First-principles data

With DD-PBE0 on HSE06 geometries, we obtain for Ni on Ti's site in tetragonal SrTiO3 (space group I4/mcm) (charge -1, spin 1/2, about C1 symmetry) (remark: some of the distortion may be the host's own) a total nickel spin population of 0.89 electrons, a total oxygen spin population of 0.07 electrons, a total strontium spin population of 0.00 electrons and a total titanium spin population of 0.04 electrons.